Q: What does r2SCAN on HSE06 geometries give for the C_O-Si_Al associate in sapphire (Al2O3) (charge 0, spin 1/2, about C1 symmetry, nucleus: O with 4 Al at 1.86 to 1.97 Å, 2.73 Å from the atom with the most spin) (remark: in a test radical the isotropic part was over 25% off the all-electron value)?
A: The isotropic ¹⁷O hyperfine coupling a is -30.3 MHz and the axial ¹⁷O hyperfine coupling b (A∥ = a + 2b) is -6.25 MHz.

Task: estimate the HSE06 result for the N_O-Si_Hf associate in HfZrO4 (Pc, monoclinic) (polar orthorhombic phase, Hf and Zr in alternate (001) planes, charge 0, spin 1/2, on the O site with 2 Hf and 1 Zr at a mean 2.11 Å, about C1 symmetry, nucleus: O with 1 Si at 1.72 Å, 1 Hf at 2.18 Å and 1 Zr at 2.52 Å, 2.4 Å from the atom with the most spin) (remark: this charge is never the stable one).
Answer: isotropic ¹⁷O hyperfine coupling a -32.5 MHz, axial ¹⁷O hyperfine coupling b (A∥ = a + 2b) -12.8 MHz, quadrupole coupling eQVzz/h of ¹⁷O -3.95 MHz, field-gradient asymmetry η 0.70, net spin on the atom (in its Voronoi cell) 0.073 electrons and net s spin on the atom (in its PAW sphere) 0.004 electrons

Task: estimate the r2SCAN on HSE06 geometries result for Os_Si in low quartz (SiO2) (charge +2, spin 1, about C2 symmetry, nucleus: O with 2 Si at 1.59 to 1.64 Å, 3.52 Å from the atom with the most spin, mean of 2 alike) (remark: the ground state is unsure; in a test radical the isotropic part was over 25% off the all-electron value).
Answer: isotropic ¹⁷O hyperfine coupling a -0.82 MHz and axial ¹⁷O hyperfine coupling b (A∥ = a + 2b) -0.52 MHz

Task: estimate the PBEsol on HSE06 geometries result for the Ta_Hf-Zr_Hf associate in monoclinic HfO2 (charge 0, spin 1/2, about C1 symmetry, nucleus: O with 1 Ta at 2.01 Å and 2 Hf at 2.08 to 2.13 Å, 2.01 Å from the atom with the most spin).
Answer: isotropic ¹⁷O hyperfine coupling a 3.70 MHz, axial ¹⁷O hyperfine coupling b (A∥ = a + 2b) -2.45 MHz, quadrupole coupling eQVzz/h of ¹⁷O -1.33 MHz and net spin on the atom (in its Voronoi cell) 0.026 electrons